Relaxed structures from a DFT study of SiH3Cl adsorbed on Si-terminated tetragonal MoSi2(112) precovered with 1.8 C6H6 per nm²

They can include metastable forms and reference structures, such as a clean host or a free molecule. Learned potentials proposed many of the starting structures, and made any amorphous part.

A slab (C18ClH21Mo32Si81), relaxed in rev-vdW-DF2 with the first 64 atoms held:
153
Lattice="12.8556 0 0 -0.0108 12.8556 0 0 0 27.5" pbc="T T F"
Si 0.033 0.033 6
Si 6.461 0.033 6
Si 3.244 3.247 6
Si 9.672 3.247 6
Si 0.028 6.461 6
Si 6.456 6.461 6
Si 3.239 9.675 6
Si 9.667 9.675 6
Si 4.03 0.817 6.673
Si 10.458 0.817 6.673
Si 0.814 4.031 6.673
Si 7.242 4.031 6.673
Si 4.025 7.245 6.673
Si 10.453 7.245 6.673
Si 0.808 10.459 6.673
Si 7.236 10.459 6.673
Mo 1.63 1.631 7.321
Mo 8.058 1.631 7.321
Mo 4.841 4.845 7.321
Mo 11.269 4.845 7.321
Mo 1.624 8.059 7.321
Mo 8.052 8.059 7.321
Mo 4.836 11.273 7.321
Mo 11.263 11.273 7.321
Si 5.657 2.445 7.968
Si 12.085 2.445 7.968
Si 2.44 5.659 7.968
Si 8.868 5.659 7.968
Si 5.652 8.873 7.968
Si 12.079 8.873 7.968
Si 2.435 12.087 7.968
Si 8.863 12.087 7.968
Si 0.015 0.015 8.641
Si 6.443 0.015 8.641
Si 3.226 3.229 8.641
Si 9.654 3.229 8.641
Si 0.01 6.443 8.641
Si 6.438 6.443 8.641
Si 3.221 9.657 8.641
Si 9.649 9.657 8.641
Mo 4.042 0.829 9.289
Mo 10.47 0.829 9.289
Mo 0.826 4.043 9.289
Mo 7.253 4.043 9.289
Mo 4.037 7.257 9.289
Mo 10.465 7.257 9.289
Mo 0.82 10.471 9.289
Mo 7.248 10.471 9.289
Si 1.642 1.643 9.937
Si 8.069 1.643 9.937
Si 4.853 4.857 9.937
Si 11.281 4.857 9.937
Si 1.636 8.071 9.937
Si 8.064 8.071 9.937
Si 4.847 11.285 9.937
Si 11.275 11.285 9.937
Si 5.639 2.427 10.609
Si 12.066 2.427 10.609
Si 2.422 5.641 10.609
Si 8.85 5.641 10.609
Si 5.633 8.855 10.609
Si 12.061 8.855 10.609
Si 2.417 12.069 10.609
Si 8.845 12.069 10.609
Mo 0.018 0.019 11.23
Mo 6.445 0.026 11.233
Mo 0.02 6.445 11.233
Mo 3.231 3.234 11.273
Mo 9.651 3.228 11.256
Mo 6.437 6.443 11.257
Mo 9.641 9.649 11.263
Mo 3.22 9.654 11.258
Si 7.224 4.037 11.847
Si 4.031 7.227 11.843
Si 4.019 0.818 11.872
Si 10.453 0.819 11.873
Si 0.813 4.02 11.872
Si 10.44 7.25 11.873
Si 7.242 10.446 11.873
Si 0.81 10.455 11.874
Si 1.644 1.645 12.746
Si 8.082 1.623 12.698
Si 1.614 8.083 12.696
Si 11.27 11.28 12.744
Si 4.837 4.84 12.769
Si 11.282 4.868 12.754
Si 8.054 8.061 12.795
Si 4.858 11.286 12.753
Mo 12.057 2.41 13.131
Mo 12.049 8.843 13.135
Mo 5.613 8.851 13.15
Mo 2.399 12.059 13.131
Mo 8.832 12.057 13.135
Mo 5.625 2.397 13.168
Mo 2.391 5.629 13.163
Mo 8.845 5.62 13.151
Si 0.09 0.09 13.812
Si 6.521 0.076 13.816
Si 0.071 6.522 13.819
Si 3.231 3.238 13.878
Si 9.749 3.214 13.875
Si 6.46 6.468 13.858
Si 9.672 9.681 13.88
Si 3.208 9.751 13.879
Si 7.347 3.847 14.282
Si 3.842 7.346 14.275
Si 4.115 0.568 14.488
Si 10.557 0.581 14.481
Si 0.567 4.116 14.488
Si 10.54 7.061 14.475
Si 7.052 10.547 14.477
Si 0.573 10.556 14.483
H 4.29 4.466 16.245
C 4.549 0.172 16.433
C 10.996 0.231 16.438
C 0.166 4.551 16.432
C 10.976 6.681 16.421
C 0.22 10.998 16.439
C 6.671 10.984 16.422
C 12.43 0.537 16.642
C 0.503 5.976 16.646
C 12.418 6.956 16.634
C 0.525 12.433 16.642
C 6.944 12.425 16.637
C 5.974 0.508 16.651
C 11.575 4.278 16.657
C 10.641 5.252 16.657
C 5.241 10.646 16.656
C 11.64 10.697 16.686
C 4.267 11.579 16.657
C 10.686 11.651 16.685
H 6.24 1.561 16.779
H 12.726 1.582 16.761
H 11.267 3.243 16.823
H 9.589 4.996 16.815
H 1.555 6.244 16.782
H 12.736 7.993 16.761
H 4.99 9.595 16.816
H 3.233 11.27 16.823
H 1.569 12.729 16.762
H 7.981 12.745 16.763
H 11.354 9.658 16.859
H 9.647 11.363 16.858
H 3.868 0.828 17.002
H 10.33 0.909 16.999
H 0.824 3.872 17.002
H 10.321 7.366 16.986
H 0.899 10.333 17
H 7.355 10.328 16.988
H 6.507 5.171 17.064
Si 5.061 5.025 17.387
Cl 4.303 6.921 17.803
H 4.882 4.196 18.61

A slab (C18ClH21Mo32Si81), relaxed in rev-vdW-DF2 with the first 64 atoms held:
153
Lattice="12.8556 0 0 -0.0108 12.8556 0 0 0 27.5" pbc="T T F"
Si 0.033 0.033 6
Si 6.461 0.033 6
Si 3.244 3.247 6
Si 9.672 3.247 6
Si 0.028 6.461 6
Si 6.456 6.461 6
Si 3.239 9.675 6
Si 9.667 9.675 6
Si 4.03 0.817 6.673
Si 10.458 0.817 6.673
Si 0.814 4.031 6.673
Si 7.242 4.031 6.673
Si 4.025 7.245 6.673
Si 10.453 7.245 6.673
Si 0.808 10.459 6.673
Si 7.236 10.459 6.673
Mo 1.63 1.631 7.321
Mo 8.058 1.631 7.321
Mo 4.841 4.845 7.321
Mo 11.269 4.845 7.321
Mo 1.624 8.059 7.321
Mo 8.052 8.059 7.321
Mo 4.836 11.273 7.321
Mo 11.263 11.273 7.321
Si 5.657 2.445 7.968
Si 12.085 2.445 7.968
Si 2.44 5.659 7.968
Si 8.868 5.659 7.968
Si 5.652 8.873 7.968
Si 12.079 8.873 7.968
Si 2.435 12.087 7.968
Si 8.863 12.087 7.968
Si 0.015 0.015 8.641
Si 6.443 0.015 8.641
Si 3.226 3.229 8.641
Si 9.654 3.229 8.641
Si 0.01 6.443 8.641
Si 6.438 6.443 8.641
Si 3.221 9.657 8.641
Si 9.649 9.657 8.641
Mo 4.042 0.829 9.289
Mo 10.47 0.829 9.289
Mo 0.826 4.043 9.289
Mo 7.253 4.043 9.289
Mo 4.037 7.257 9.289
Mo 10.465 7.257 9.289
Mo 0.82 10.471 9.289
Mo 7.248 10.471 9.289
Si 1.642 1.643 9.937
Si 8.069 1.643 9.937
Si 4.853 4.857 9.937
Si 11.281 4.857 9.937
Si 1.636 8.071 9.937
Si 8.064 8.071 9.937
Si 4.847 11.285 9.937
Si 11.275 11.285 9.937
Si 5.639 2.427 10.609
Si 12.066 2.427 10.609
Si 2.422 5.641 10.609
Si 8.85 5.641 10.609
Si 5.633 8.855 10.609
Si 12.061 8.855 10.609
Si 2.417 12.069 10.609
Si 8.845 12.069 10.609
Mo 9.665 3.231 11.233
Mo 3.223 9.668 11.233
Mo 9.652 9.66 11.23
Mo 0.02 0.02 11.275
Mo 6.441 0.014 11.255
Mo 3.226 3.229 11.253
Mo 0.009 6.44 11.257
Mo 6.43 6.435 11.264
Si 4.016 0.821 11.849
Si 0.82 4.014 11.845
Si 10.459 0.805 11.872
Si 7.229 4.036 11.873
Si 4.03 7.232 11.873
Si 10.454 7.24 11.873
Si 0.797 10.46 11.872
Si 7.231 10.461 11.873
Si 11.26 4.87 12.698
Si 8.058 8.065 12.743
Si 4.86 11.267 12.702
Si 1.626 1.626 12.763
Si 8.069 1.653 12.755
Si 4.844 4.847 12.801
Si 1.648 8.072 12.753
Si 11.281 11.29 12.755
Mo 8.837 5.629 13.135
Mo 5.621 8.842 13.134
Mo 12.043 8.845 13.131
Mo 8.834 12.051 13.131
Mo 5.633 2.406 13.152
Mo 12.035 2.414 13.166
Mo 2.401 5.636 13.15
Mo 2.405 12.039 13.168
Si 3.247 3.252 13.846
Si 9.713 3.308 13.816
Si 3.301 9.716 13.817
Si 9.723 9.731 13.809
Si 0.028 0.027 13.887
Si 6.532 -0.001 13.875
Si -0.004 6.536 13.877
Si 6.46 6.465 13.882
Si 4.12 0.65 14.291
Si 0.63 4.132 14.279
Si 10.204 0.904 14.485
Si 7.326 3.853 14.479
Si 3.849 7.326 14.479
Si 10.215 7.344 14.481
Si 0.898 10.203 14.486
Si 7.334 10.223 14.481
C 9.81 1.337 16.43
C 7.773 3.474 16.424
C 3.469 7.772 16.423
C 9.863 7.782 16.438
C 1.33 9.808 16.431
C 7.774 9.871 16.438
C 10.153 2.76 16.644
C 9.216 3.744 16.631
C 3.737 9.216 16.631
C 10.169 9.217 16.642
C 2.753 10.151 16.646
C 9.208 10.177 16.641
C 8.363 1.069 16.66
C 7.432 2.046 16.662
C 2.042 7.43 16.659
C 8.428 7.482 16.686
C 1.063 8.36 16.659
C 7.474 8.435 16.686
H 8.052 0.035 16.827
H 2.553 1.737 16.78
H 6.38 1.799 16.825
H 11.207 3.022 16.768
H 9.538 4.781 16.753
H 1.793 6.378 16.819
H 0.029 8.047 16.825
H 4.774 9.538 16.754
H 11.214 9.513 16.76
H 3.013 11.206 16.772
H 9.504 11.222 16.76
H 8.141 6.443 16.859
H 6.435 8.148 16.859
H 10.467 0.654 16.997
H 7.123 4.161 16.992
H 4.155 7.12 16.989
H 10.542 7.117 16.999
H 0.646 10.463 16.997
H 7.108 10.55 16.999
H 1.272 3.788 17.208
Cl 4.158 4.114 17.303
Si 2.452 2.97 17.61
H 2.391 2.638 19.058

A slab (C18ClH21Mo32Si81), relaxed in rev-vdW-DF2 with the first 64 atoms held:
153
Lattice="12.8556 0 0 -0.0108 12.8556 0 0 0 27.5" pbc="T T F"
Si 0.033 0.033 6
Si 6.461 0.033 6
Si 3.244 3.247 6
Si 9.672 3.247 6
Si 0.028 6.461 6
Si 6.456 6.461 6
Si 3.239 9.675 6
Si 9.667 9.675 6
Si 4.03 0.817 6.673
Si 10.458 0.817 6.673
Si 0.814 4.031 6.673
Si 7.242 4.031 6.673
Si 4.025 7.245 6.673
Si 10.453 7.245 6.673
Si 0.808 10.459 6.673
Si 7.236 10.459 6.673
Mo 1.63 1.631 7.321
Mo 8.058 1.631 7.321
Mo 4.841 4.845 7.321
Mo 11.269 4.845 7.321
Mo 1.624 8.059 7.321
Mo 8.052 8.059 7.321
Mo 4.836 11.273 7.321
Mo 11.263 11.273 7.321
Si 5.657 2.445 7.968
Si 12.085 2.445 7.968
Si 2.44 5.659 7.968
Si 8.868 5.659 7.968
Si 5.652 8.873 7.968
Si 12.079 8.873 7.968
Si 2.435 12.087 7.968
Si 8.863 12.087 7.968
Si 0.015 0.015 8.641
Si 6.443 0.015 8.641
Si 3.226 3.229 8.641
Si 9.654 3.229 8.641
Si 0.01 6.443 8.641
Si 6.438 6.443 8.641
Si 3.221 9.657 8.641
Si 9.649 9.657 8.641
Mo 4.042 0.829 9.289
Mo 10.47 0.829 9.289
Mo 0.826 4.043 9.289
Mo 7.253 4.043 9.289
Mo 4.037 7.257 9.289
Mo 10.465 7.257 9.289
Mo 0.82 10.471 9.289
Mo 7.248 10.471 9.289
Si 1.642 1.643 9.937
Si 8.069 1.643 9.937
Si 4.853 4.857 9.937
Si 11.281 4.857 9.937
Si 1.636 8.071 9.937
Si 8.064 8.071 9.937
Si 4.847 11.285 9.937
Si 11.275 11.285 9.937
Si 5.639 2.427 10.609
Si 12.066 2.427 10.609
Si 2.422 5.641 10.609
Si 8.85 5.641 10.609
Si 5.633 8.855 10.609
Si 12.061 8.855 10.609
Si 2.417 12.069 10.609
Si 8.845 12.069 10.609
Mo 0.017 0.026 11.232
Mo 6.446 0.018 11.23
Mo 6.448 6.445 11.233
Mo 3.224 3.228 11.257
Mo 9.659 3.234 11.275
Mo 0.009 6.443 11.253
Mo 3.213 9.649 11.264
Mo 9.648 9.654 11.255
Si 0.797 4.037 11.845
Si 10.457 7.231 11.849
Si 4.026 0.819 11.873
Si 10.446 0.818 11.871
Si 7.243 4.02 11.872
Si 4.012 7.25 11.873
Si 0.813 10.446 11.873
Si 7.238 10.453 11.873
Si 1.654 1.623 12.698
Si 8.047 8.083 12.702
Si 4.842 11.279 12.743
Si 8.075 1.649 12.755
Si 11.264 4.841 12.763
Si 4.854 4.869 12.753
Si 1.627 8.062 12.801
Si 11.286 11.285 12.755
Mo 5.629 2.409 13.131
Mo 5.621 8.843 13.134
Mo 2.405 12.056 13.135
Mo 8.827 12.059 13.131
Mo 12.054 2.396 13.165
Mo 2.418 5.62 13.15
Mo 8.82 5.629 13.168
Mo 12.04 8.85 13.152
Si 0.094 0.075 13.816
Si 6.517 0.089 13.809
Si 0.034 6.463 13.847
Si 6.496 6.523 13.817
Si 3.321 3.216 13.877
Si 9.666 3.242 13.887
Si 3.243 9.68 13.882
Si 9.633 9.746 13.875
Si 0.917 3.845 14.278
Si 10.286 7.335 14.291
Si 4.13 0.579 14.481
Si 10.545 0.566 14.485
Si 6.985 4.121 14.486
Si 4.106 7.071 14.479
Si 0.629 10.544 14.48
Si 7.001 10.556 14.481
C 4.568 0.229 16.438
C 10.978 0.174 16.43
C 6.59 4.553 16.431
C 4.553 6.691 16.423
C 0.251 10.993 16.424
C 6.647 10.996 16.438
C 6.002 0.535 16.642
C 12.401 0.517 16.643
C 6.933 5.976 16.645
C 5.996 6.96 16.631
C 0.52 12.437 16.629
C 6.953 12.431 16.642
C 5.142 4.285 16.659
C 4.212 5.263 16.659
C 5.212 10.695 16.685
C 11.679 10.652 16.662
C 4.258 11.649 16.686
C 10.7 11.581 16.66
H 1.556 12.76 16.75
H 6.298 1.58 16.761
H 12.663 1.572 16.766
H 4.83 3.252 16.825
H 3.16 5.014 16.819
H 11.364 5.809 16.803
H 7.987 6.237 16.771
H 6.319 7.997 16.753
H 11.433 9.599 16.825
H 9.667 11.27 16.827
H 7.997 12.727 16.761
H 4.925 9.656 16.859
H 3.219 11.361 16.859
H 10.295 0.83 16.996
H 3.902 0.907 16.998
H 7.246 3.87 16.998
H 3.901 7.377 16.989
H 0.938 10.345 16.993
H 7.326 10.331 16.999
H 0.561 4.51 17.158
Cl 0.903 7.392 17.311
Si 12.613 5.684 17.604
H 12.312 5.591 19.057
